Simulation summary

monoclinic Br4PdPt (Pc) / DFT-PBEsol / avg. NN distance at the Br site (2 neighbors): 2.439 angstrom
monoclinic BrIn4SSe2 (Cm) / DFT-PBE / avg. NN distance at the Br site (2 neighbors): 2.846 angstrom